| Formula | Theory | Remark | Material density [g cm⁻³] | Young's modulus [GPa] | Average number of nearest neighbors per cation | avg. bond length [Å] | per-atom formation energy [eV per atom] |
|---|---|---|---|---|---|---|---|
| amorphous La0.58Si0.24Hf0.18O1.71 | r²SCAN+rVV10 | a learned potential made the glass | 6.101 | 91.026 | 6.211 | 2.301 | -3.611 |